Simulation summary

Y5GaAl4 (space group P4/mmm), (110) surface, 10.1 Å film; r²SCAN; work function 3.30 eV